DFT results

the transition state of the gas-phase abstraction Ru(EtCp)2 + H → Ru(cyclo[C(CH2CH2)CHCHCHCH])(EtCp) + H2 (doublet path) was studied in ωB97X-D3(BJ), where its r(C–H) for the bond being broken equals 1.39 Å, its Mayer bond order for the C-H bond being cleaved equals 0.44, its interatomic distance of the nascent H-H bond equals 0.93 Å and its Mayer bond order of the nascent H–H bond equals 0.55.
Within transition-state theory on RPBE//r2SCAN+rVV10, the reaction PH3(g) → PH2* + H* (dissociative adsorption; PH2 goes to the Si atom and H to the Ga atom) at the two atoms of one dimer (bare Si and bare Ga) on clean Si(001) 2×1 (2.36 nm² cell) (remark: r2SCAN+rVV10 missed its lab check on barriers) is found to have a log10 r (r in s⁻¹ per free site), from the gas phase at 1 Torr and 400 °C of -0.9, a log10 r (r in s⁻¹ per free site), from the gas phase at 1 Torr and 600 °C of 0.0, a log10 r (r in s⁻¹ per free site), from the gas phase at 1 Torr and 800 °C of 0.5 and a log10 r (r in s⁻¹ per free site), from the gas phase at 1 Torr and 1000 °C of 1.0.
Within ωB97M-V//ωB97X-D3(BJ), the reaction RuCl2(OH)(g) + e⁻ → RuCl(OH)⁺(g) + Cl⁻(g) + e⁻ (remark: not checked against measurements; a ground state's spin is unsure) is found to have a thermochemical reaction threshold ΔE(0 K) of 8.18 eV.
wurtzite ZnO with Sr on 16.7% of the cation sites (stress-free, one quasi-random Zn40Sr8O48 cell, lowest unconstrained path found for polarization reversal in 48 formula units) was studied in DFT (LDA) (remark: not checked against measurements), where its activation barrier for ferroelectric switching equals 42.2 meV per formula unit.
the gas-phase reaction AlCl3(PH3) → AlCl3 + PH3 was studied in a collision-limit estimate on ωB97M-V//PBE0-D3(BJ) (remark: not checked against measurements), where its upper limit of log10 k∞ (k∞ in s⁻¹) at 200 °C equals 9.1, its upper limit of log10 k∞ (k∞ in s⁻¹) at 300 °C equals 10.5 and its upper limit of log10 k∞ (k∞ in s⁻¹) at 400 °C equals 11.5.
Within transition-state theory on optB88-vdW//r2SCAN+rVV10 (no better than guessing on published processes), the initial uptake of bis(ethylbenzene)molybdenum after the inhibitor aniline (100 Pa; a layer with a one-molecule gap in each cell wherever it stays) on clean W(110) vs. a-Si3N4 bearing 4.3 NH2/nm² and 4.3 NH/nm² (precursor at 10 Pa) (remark: r2SCAN+rVV10 missed its lab check on sticking probabilities; first steps on ideal surfaces, not a film's selectivity; one patch of a glass that a learned potential made; the slab has a lower form; this approach missed its lab check on selectivity; uptake on Si3N4 is rough; uptake on W(110) may be too high) is found to have a decadic logarithm of the uptake rate ratio r(W(110))/r(Si3N4) at 150 °C of 14.7, a decadic logarithm of the uptake rate ratio r(W(110))/r(Si3N4) at 250 °C of 13.2 and a decadic logarithm of the uptake rate ratio r(W(110))/r(Si3N4) at 350 °C of 12.2.
Within detailed balance with unit sticking on RPBE//rev-vdW-DF2, SiH3CH3 on the Sc/Si-terminated ScSi(010) surface (c < a < b setting) (remark: the same calculation in rev-vdW-DF2 missed its lab check on binding energies) is found to have a lg(k_des/s⁻¹) at T = 200 °C of 11.0, a lg(k_des/s⁻¹) at T = 300 °C of 11.8 and a lg(k_des/s⁻¹) at T = 400 °C of 12.4.
the elementary step MoCl5* → MoCl4* + Cl* on O-covered Mo(110) with 6.2 preadsorbed O atoms per nm² (1.12 nm² cell) was studied in rev-vdW-DF2 (remark: the saddle has no imaginary mode on a rigid slab; the layer rearranges into a higher form than its reference, and a lower one may exist), where its transition-state Mo–Cl bond length for the bond being broken equals 3.23 Å, its net atomic Bader charges summed over the adsorbate in the transition state equals -1.54 e and its ZPE correction to the forward barrier equals -0.01 eV.
SnTa3S6 [P6_3/mcm, No. 193] (r2SCAN structure) was studied in r2SCAN+SOC + Boltzmann transport with a constant relaxation time (remark: the same calculation in r2SCAN missed its lab check on Hall coefficients for a constant mean free path; so anisotropic that a polycrystal's value can lie far from the mean; numerically unsure, as it hardly conducts in one direction), where its ordinary Hall coefficient for B ∥ a and ωcτ ≪ 1 at 295 K (RH < 0 for electrons) equals 10.4 ×10⁻¹⁰ m³/C, its low-field ordinary Hall coefficient RH at 295 K for B ∥ c equals 14.2 ×10⁻¹⁰ m³/C and its directional mean of the ordinary Hall coefficient for ωcτ ≪ 1 at 295 K (RH < 0 for electrons) equals 11.6 ×10⁻¹⁰ m³/C.
Within rev-vdW-DF2, NBN adsorbed on Ir(111) is found to have a net Bader charge of the adsorbate of -0.82 e, an adsorbate-induced work function change, one adsorbate per 1.03 nm² of 0.05 eV and a wavenumber of the stiffest harmonic adsorbate mode of 1421 cm^-1.
Within RPBE on r2SCAN+rVV10 geometries, single Ir atom on freestanding 1H-phase MoS2 monolayer with both S atoms removed from each of two neighbouring columns (remark: not checked against measurements; a trap on the path costs more to leave; assumes that the spin changes freely; leaving the opening costs more) is found to have a ΔE‡ for passage through the sheet, relative to the landing site of 0.80 eV.
Randomly located aluminum vacancy defects (V_Al) in Al5Mo [R-3c, No. 167] (6.2 per 100 lattice sites, or 8% of the Al sites) was studied in DFT-PBEsol (remark: many defects may have changed form on relaxing), where its shortest Mo–Mo distance equals 4.64 Å, its minimum interatomic distance r_min for Mo-Al pairs equals 2.54 Å and its shortest Al–Al distance equals 2.56 Å.